Simulation summary

formula	system	method	distance between O and its 4th closest Hf neighbour [angstrom]	spring constant along the line from oxygen to the 4th closest hafnium atom [eV/Å²]	d(O–O) to the nearest O [angstrom]	spring constant for stretching between oxygen and the closest other oxygen atom [eV/Å²]	O–O distance to the 2nd nearest O neighbor [angstrom]	longitudinal force constant between O and its 2nd nearest O neighbour [eV/Å²]
baddeleyite-type hafnia	4-fold coordinated O	hybrid DFT (HSE06)	2.23	1.0	2.52	5.0	2.55	4.5